Calculated properties

Hf₃SiO in Cmcm, orthorhombic / SevenNet-0 (machine-learned potential) / polycrystalline shear modulus in the Voigt-Reuss-Hill approximation 59.64 GPa / isotropic Young's modulus in the Voigt–Reuss–Hill (VRH) scheme 160.2 GPa / Poisson's ratio from the Hill-averaged bulk and shear moduli 0.343 / isotropic aggregate V_P 4.559 km/s / transverse wave speed c_T in a polycrystalline solid 2.228 km/s / Debye characteristic temperature from elastic data 295.6 K